Simulation summary

Task: estimate the HSE06 (relaxed in HSE06) result for amorphous indium zinc oxide (In:Zn = 5:1 in atomic ratio) with interstitial oxygen (at a site where it rests at charge 0 as a peroxide ion, with O bonded to In at 2.11 Å, In at 2.17 Å, and O bonded to In at 2.12 Å, In at 2.16 Å) (remark: a learned potential made the glass; not checked against measurements, and a related check on crystals missed; one site in one model; includes a lasting rearrangement of the glass).
Answer: transition level above valence band (0/-2) 1.67 eV

Q: What does r²SCAN+rVV10//rev-vdW-DF2 give for the (102) surface of Ni₂Si (dinickel silicide) (Pnma) (outer planes as cut: Si/Ni/Ni/Ni2 at depths of 0.0/0.2/0.7/1.1 Å, axes: 5.0 × 3.7 × 7.0 Å) (remark: not checked against measurements)?
A: The surface energy (at mid-range chemical potentials) is 2.92 J/m².

Task: estimate the r²SCAN+rVV10 result for Hf₀.₅Zr₀.₅O₂ in the tetragonal P42/nmc structure with Ba replacing 6.25% of the cations, charge-balanced by vacancies on 3.12% of the O sites (clamped to the polar phase's (111) plane at +2% biaxial strain, in its own lowest orientation, one quasi-random Hf15Zr15Ba2O62 cell) (remark: the tetragonal cell is distorted, and is tetragonal only on average).
Answer: mean Born effective charge of Ba 2.84 e, mean Born effective charge of Hf 5.23 e, mean Born effective charge of Zr 5.29 e and mean Born effective charge of O -2.64 e

Task: estimate the PBE0-D3(BJ)//ωB97X-D3(BJ) result for the gas-phase ion-pair formation e⁻ + WCl5(OH2) → WCl4(OH2)⁺ + Cl⁻ + e⁻ (remark: not checked against measurements).
Answer: thermochemical threshold energy at 0 K 6.84 eV

Task: estimate the PBEsol (partly with r²SCAN force constants) + T-matrix and Boltzmann transport result for Hf-site Mo in monoclinic hafnium(IV) oxide (charge +2, no free-carrier scattering, 1e20 defects/cm³) (remark: the same calculation in r2SCAN missed its lab check on dopants that give free carriers; the defect's scattering is probably a little low; the host's anharmonic force constants fit less well than usual).
Answer: mean phonon-defect scattering rate from the force-constant change alone (1.5 THz) 1.4 ns⁻¹, mean phonon-defect scattering rate from the force-constant change alone (2 THz) 6.0 ns⁻¹, mean phonon-defect scattering rate from the force-constant change alone (3 THz) 32 ns⁻¹, mean phonon-defect scattering rate from the force-constant change alone (4 THz) 44 ns⁻¹, mean phonon-defect scattering rate from the force-constant change alone (6 THz) 63 ns⁻¹ and mean phonon-defect scattering rate from the force-constant change alone (8 THz) 82 ns⁻¹

Task: estimate the RPBE ΔSCF on r²SCAN+rVV10 geometries result for a C atom (bonded to 3 H and O; C-O 1.45 Å; one of 2 alike) of intact adsorbed Hf(OMe)4 on Mo(110) surface with a 1/2 ML (2×1) oxygen overlayer in threefold sites (coverage 0.89 per nm²) (remark: not checked against measurements).
Answer: core-level C 1s binding-energy shift (relative to C bonded to 3 H and O in gaseous Hf(OMe)4, after adding the adsorbate-free surface's work function) -1.18 eV

Task: estimate the r²SCAN ΔSCF on r²SCAN+rVV10 geometries result for a surface Zn atom (bonded to 4 O; 2.6 Å below the surface's top heavy atom; one of 8 alike) of hydroxylated wurtzite ZnO(10-10), with 3.0 terminal OH, 3.0 bridging OH and 3.0 H2O per nm².
Answer: core-level Zn 2p3/2 binding-energy shift (relative to the substrate's own line) 0.24 eV, initial-state part of the Zn 2p3/2 shift (relative to the substrate's own line) 0.07 eV and final-state (screening) part of the Zn 2p3/2 shift (relative to the substrate's own line) 0.17 eV

Q: What does vdW-DF2 give for MoF₆ on W(110) precovered with 0.5 ML O in threefold hollow sites, (2×1) cell (coverage 0.88 per nm², intact) (remark: not checked against measurements; at best metastable, as a reacted form is lower in r2SCAN+rVV10)?
A: The adsorption energy (negative if bound) is -1.56 eV.

Task: estimate the DFT (r2SCAN) result for the 4H polytype of SiC (P6₃mc) with phosphorus substituted for 6.25% of its silicon atoms (3.0×10²¹ dopants per cm³) (periodic array of neutral dopants, site beside 4 C (quasi-cubic), at the undoped r2SCAN lattice, site symmetry 3m, no spin-orbit coupling) (remark: the same calculation in HSE06 missed its lab check; another form is close in energy, and other methods may prefer it).
Answer: computed change in the band gap on doping (between the host-like band edges) -0.046 eV

Task: estimate the r²SCAN with semicore states result for an O atom (bonded to 1 In and 3 Zn at 1.99 to 2.07 Å) in amorphous In-Zn oxide (In:Zn = 1:3) (defect-free, quenched sample 1) (remark: such values missed their lab check; a learned potential made the glass).
Answer: quadrupole coupling C_Q of ¹⁷O -2.83 MHz

Q: What does rev-vdW-DF2 give for CHCHCHC(ads) → CHCHC(ads) + CH(ads) on Ru(0001) (remark: not checked against measurements)?
A: The reaction energy (each species adsorbed separately) is -0.01 eV.

Q: What does DFT (PBEsol) give for the band of the C-H stretch of CH3 bonded to N (the lower in wavenumber of 2 such; 2 modes per cell) at the reacting site after the step N-H* + SiMe2(NMe2)2 → N-SiMe2(NMe2)* + HNMe2 on β-phase Si₃N₄ (0001) surface with areal densities of 6.0 NH₂/nm² and 6.0 NH/nm² (1.5 nm² cell) (remark: such values missed their lab check in r2SCAN+rVV10; the product may have lower forms)?
A: The harmonic wavenumber (intensity-weighted mean) is 2855 cm-1.

Task: estimate the CCSD(T)//ωB97X-D3(BJ) result for the gas-phase ligand exchange Rh(CH2CHCHCH2)Cp + AlCl3 → Rh(CH2CHCHCH2)Cl + AlCpCl2 (remark: not checked against measurements).
Answer: reaction enthalpy at 298 K 172.4 kJ/mol

Q: What does transition-state theory on ωB97M-V//r²SCAN+rVV10 give for the reaction Ru(CO)3(tmm·H)* + H2 → Ru(CO)2(tmm·H)(H2)* + CO on surface product of Ru(tmm)(CO)₃ + O-H* → O-Ru(CO)₃(tmm·H)* on a-Al₂O₃ with 7.2 OH sites per square nanometer (1.11 nm² cell, gas at 10 Pa) (remark: not checked against measurements; a higher saddle may lie on the way; a lower path may exist; one patch of a glass that a learned potential made; the ligand could probably leave far faster unaided; the precursor's own reaction is doubtful; the saddle covers only part of the step; the saddle may be that of another motion; the slab has a lower form; with estimated vibrations)?
A: The log10 of the net rate per site in s⁻¹, ignoring competing reactions (150 °C) is -7.9, the log10 of the net rate per site in s⁻¹, ignoring competing reactions (250 °C) is -5.2, the log10 of the net rate per site in s⁻¹, ignoring competing reactions (350 °C) is -3.4 and the log10 of the net rate per site in s⁻¹, ignoring competing reactions (450 °C) is -2.0.

Q: What does LAK on r²SCAN geometries give for an O atom (bonded to 1 In, 1 Ga and 2 Zn; to 1 In, 1 Ga and 1 Zn without the defect; 1.45 Å from the defect) at interstitial H (charge -1; as a hydroxyl; nearest metals Ga at 2.2 Å, Zn at 2.2 Å, Ga at 2.5 Å, Zn at 2.6 Å and In at 3.1 Å) in amorphous indium gallium zinc oxide with an atomic ratio of In:Ga:Zn = 4:2:3 (remark: such values missed their lab check; a learned potential made the glass; metals trap two of the electrons, and in HSE06 such forms are almost never as stable as charge +1; includes a lasting rearrangement of the glass)?
A: The quadrupole coupling C_Q of ¹⁷O is -2.39 MHz.

Task: estimate the scalar-relativistic Hartree-Fock result for an isolated pair of neutral Sc and Sn atoms (lowest electronic state found, classical scattering by the repulsive part of the potential, by centre-of-mass energy) (remark: not checked against measurements).
Answer: momentum-transfer cross section (at 100 eV) 4.79 Å², momentum-transfer cross section (at 300 eV) 2.79 Å², momentum-transfer cross section (at 1000 eV) 1.43 Å² and momentum-transfer cross section (at 3000 eV) 0.724 Å²

Task: estimate the HSE06 + one-dimensional multiphonon theory result for a substitutional N dopant in Si (elemental silicon) (net spin 0 μB at charge +1 and 1 μB at charge 0) (remark: the carrier changes its orbital on the way; such values missed their lab check badly, and real capture can be far faster).
Answer: direct multiphonon capture cross-section at 300 K (hole capture at charge 0) 1e-14 cm², direct multiphonon capture cross-section at 150 K (hole capture at charge 0) 1.4e-14 cm², direct multiphonon capture cross-section at 450 K (hole capture at charge 0) 7.9e-15 cm², direct multiphonon capture coefficient at 300 K (hole capture at charge 0) 1.6e-07 cm³/s and activation energy of the capture cross-section near 300 K (hole capture at charge 0) -0.01 eV

Q: What does PBE0-D3(BJ)/SMD//B3LYP-D4 with no outer waters give for the aqueous conversion of [VO(C6H5O2)(OH)2] (tetrahedral, singlet, ligand bound by 1 phenolic O, protonated at phenolic O) to [VO(C6H4O2)(OH)(H2O)2] (octahedral, singlet, ligand bound by 2 phenolic O) (balanced by liquid water; ligand, in any protonation state: catecholate) (remark: not checked against measurements)?
A: The standard Gibbs energy change at 25 °C is 27.7 kJ/mol.

Task: estimate the LAK on r²SCAN geometries result for an O vacancy (charge +1; the missing O was bonded to 1 Ga and 2 Zn; nearest metals Zn at 1.8 Å, Ga at 1.8 Å, Ga at 2.8 Å, Zn at 2.9 Å and Zn at 3.4 Å) in amorphous indium gallium zinc oxide with an atomic ratio of In:Ga:Zn = 1:3:6 (remark: not checked against measurements; a learned potential made the glass; it may ionize in a larger cell; this form is never the stable one in HSE06).
Answer: standard deviation of the whole ESR pattern from In, Ga and H hyperfine splittings 35.1 mT, standard deviation of the whole ESR pattern from In, Ga and H hyperfine splittings (without the nucleus that adds most) 11.7 mT and participation ratio of the spin (as a share of a cell of about 150 atoms) 0.070

Task: estimate the HSE06-D3(BJ)//r²SCAN+rVV10 result for the reaction Ru(tmm)(CO)3 → Ru(tmm)(CO)2* + CO (Ru(tmm)(CO)3 = tricarbonyl(trimethylenemethane)ruthenium) at a full inhibitor layer of butylphosphonic acid (bound by BuPO3H2 + OH* → PC4H10O3* + H2O; 4.5 per nm²) on hydroxylated m-ZrO₂(1̄11) with 4.5 bridging OH/nm² (1.33 nm² cell) (remark: not checked against measurements; a surface atom is drawn up, over an unknown barrier; from a constrained structure, not a true saddle; the reference layer relaxed to a lower form).
Answer: transition-state energy (relative to the separated reactants) 7.78 eV, activation barrier (from the adsorbed state) 8.37 eV and shift of the transition-state energy by the inhibitor (inhibited less uninhibited surface, each at its best site) 7.07 eV

Q: What does PBEsol on HSE06 geometries give for a defect pair of O-site F and Si-site P in α-quartz silicon(IV) oxide (P3₂21) (charge +1, spin 1/2, about C1 symmetry, nucleus: O with 1 P at 1.53 Å and 1 Si at 1.68 Å, 1.53 Å from the atom with the most spin) (remark: this charge is never the stable one)?
A: The isotropic ¹⁷O hyperfine coupling a is -59.7 MHz, the axial ¹⁷O hyperfine coupling b (A∥ = a + 2b) is -18.3 MHz, the quadrupole coupling eQVzz/h of ¹⁷O is -6.76 MHz and the net spin on the atom (in its Voronoi cell) is 0.106 electrons.

Task: estimate the HSE06 on r²SCAN geometries result for an O atom (bonded to 2 In and 2 Zn; 3.25 Å from the defect) at interstitial H (charge -1; as H on metal; nearest metals Ga at 1.6 Å, Ga at 2.0 Å, In at 2.6 Å, Zn at 3.5 Å and Zn at 3.5 Å) in InGaZnO₄ (amorphous, quench rate = 270 K/ps) (remark: such values missed their lab check; a learned potential made the glass; usually not the lowest form at this charge; the sign means little, as η is near 1).
Answer: quadrupole coupling C_Q of ¹⁷O -3.40 MHz

Task: estimate the detailed balance with unit sticking on rev-vdW-DF2 result for H2 adsorbed on Rh(111) (remark: this method missed its lab check on binding energies).
Answer: log10 of the desorption rate constant in s⁻¹ (200 °C) 9.4, log10 of the desorption rate constant in s⁻¹ (300 °C) 10.2 and log10 of the desorption rate constant in s⁻¹ (400 °C) 10.7

Task: estimate the r²SCAN+rVV10 result for Sr:HfO₂ in the antipolar Pbca phase, 3.12 cation% Sr, with compensating V_O on 1.56% of O sites (clamped to the polar phase's (111) plane at -3% biaxial strain, in its own lowest orientation, one quasi-random Hf31SrO63 cell) (remark: not checked against measurements).
Answer: shortest edge of the pseudocubic cell 4.950 Å, middle edge of the pseudocubic cell 5.025 Å and longest edge of the pseudocubic cell 5.174 Å